Computed values

surface-bound atomic fluorine on copper (100), F areal density 1.7 nm⁻², minimum-energy site
functional: rev-vdW-DF2
remark: has an imaginary mode, so a lower structure may lie near
imaginary vibrational frequency of F in the fixed host (lowest of three modes): 115 cm⁻¹
intermediate frequency among the three frozen-host vibrational modes of the fluorine atom: 242 cm⁻¹
ν_max(F) (highest of 3 modes, fixed host): 346 cm⁻¹